Calculated properties

## Sr<sub>3</sub>Nb<sub>4</sub>O<sub>12</sub> (Im-3, cubic), temperature: 300
Boltzmann equation in the hybrid HSE06 results
mean frequency-normalised phonon linewidth at 300 K from HSE06 Boltzmann transport: 2.46 %

## chalcopyrite CdSnAs2 (I-42d), temperature: 300
Boltzmann equation in the hybrid HSE06 results
mean frequency-normalised phonon linewidth at 300 K from HSE06 Boltzmann transport: 1.31 %

## Li2PbGeO4 (I-42m), temperature: 300
Boltzmann equation in the hybrid HSE06 results
mean frequency-normalised phonon linewidth at 300 K from HSE06 Boltzmann transport: 8.50 %

## Rb<sub>2</sub>GeS<sub>3</sub> (C2/m, monoclinic)
Boltzmann equation in the hybrid HSE06 results
mean frequency-normalised phonon linewidth at 300 K from HSE06 Boltzmann transport: 8.36 %

## MgO6Pb2U (P2_1/c)
Boltzmann equation in the hybrid HSE06 results
mean frequency-normalised phonon linewidth at 300 K from HSE06 Boltzmann transport: 8.96 %

## Ni2V4O9 (Cc), temperature: 300
Boltzmann equation in the hybrid HSE06 results
mean frequency-normalised phonon linewidth at 300 K from HSE06 Boltzmann transport: 1.63 %
relative coherence contribution to the lattice thermal conductivity at 300 K (BTE, HSE06): 8.16 %

## AsN<sub>9</sub> (P2<sub>1</sub>/c, monoclinic)
Boltzmann equation in the hybrid HSE06+D3 results
mean frequency-normalised phonon linewidth at 300 K from HSE06 Boltzmann transport: 56.50 %

## Mg<sub>3</sub>FeO<sub>4</sub> (C2/m, monoclinic), temperature: 300
Boltzmann equation in the hybrid HSE06 results
mean frequency-normalised phonon linewidth at 300 K from HSE06 Boltzmann transport: 1.40 %
relative coherence contribution to the lattice thermal conductivity at 300 K (BTE, HSE06): 3.51 %

## Ca<sub>2</sub>AsCl (R-3m, rhombohedral), temperature: 300
Boltzmann equation in the hybrid HSE06 results
mean frequency-normalised phonon linewidth at 300 K from HSE06 Boltzmann transport: 11.94 %

## rutile-type cobalt difluoride, temperature: 300
Boltzmann equation in the hybrid HSE06 results
mean frequency-normalised phonon linewidth at 300 K from HSE06 Boltzmann transport: 2.42 %
relative coherence contribution to the lattice thermal conductivity at 300 K (BTE, HSE06): 3.30 %

## Y3PdO (Pnma), temperature: 300
Boltzmann equation in the hybrid HSE06 results
mean frequency-normalised phonon linewidth at 300 K from HSE06 Boltzmann transport: 2.46 %
relative coherence contribution to the lattice thermal conductivity at 300 K (BTE, HSE06): 12.39 %

## Bi<sub>2</sub>NiO<sub>6</sub> (P4<sub>2</sub>/mnm, tetragonal), temperature: 300
Boltzmann equation in the hybrid HSE06 results
mean frequency-normalised phonon linewidth at 300 K from HSE06 Boltzmann transport: 1.24 %
relative coherence contribution to the lattice thermal conductivity at 300 K (BTE, HSE06): 2.37 %

## NaAlSe2 (I4/mcm), temperature: 300
Boltzmann equation in the hybrid HSE06 results
mean frequency-normalised phonon linewidth at 300 K from HSE06 Boltzmann transport: 12.00 %

## TlMoO<sub>2</sub>(PO<sub>4</sub>) (Fddd, orthorhombic)
Boltzmann equation in the hybrid HSE06 results
mean frequency-normalised phonon linewidth at 300 K from HSE06 Boltzmann transport: 9.40 %

## Na<sub>3</sub>MoO<sub>4</sub> (Pmn2<sub>1</sub>, orthorhombic), temperature: 300
Boltzmann equation in the hybrid HSE06 results
mean frequency-normalised phonon linewidth at 300 K from HSE06 Boltzmann transport: 2.90 %
relative coherence contribution to the lattice thermal conductivity at 300 K (BTE, HSE06): 10.97 %

## Gd<sub>2</sub>MoO<sub>6</sub> (P2<sub>1</sub>2<sub>1</sub>2<sub>1</sub>, orthorhombic), temperature: 300
Boltzmann equation in the hybrid HSE06 results
mean frequency-normalised phonon linewidth at 300 K from HSE06 Boltzmann transport: 3.00 %
relative coherence contribution to the lattice thermal conductivity at 300 K (BTE, HSE06): 16.00 %